First-principles data

[PBEsol] Al5P4As (space group I-4m2): C13 = 63.82 GPa, C33 = 122.9 GPa, C44 = 57.64 GPa, Hill-averaged Poisson ratio = 0.275, Vickers hardness (empirical model) = 6.709 GPa, isotropic aggregate VP = 7.353 km/s
[r²SCAN] O6Pb3Sn (space group #148): C13 = 61.77 GPa, C33 = 182.6 GPa, C44 = 55.33 GPa, Hill-averaged Poisson ratio = 0.297, isotropic aggregate VP = 4.382 km/s, isotropic aggregate VS = 2.353 km/s
[rVV10] AsITe (space group #156): C13 = 16.29 GPa, C33 = 35.74 GPa, C44 = 13.64 GPa, Hill-averaged Poisson ratio = 0.264
[rVV10] Bi2MgTe4 (space group #166): C13 = 24.75 GPa, C33 = 46.36 GPa, C44 = 21.75 GPa, Hill-averaged Poisson ratio = 0.276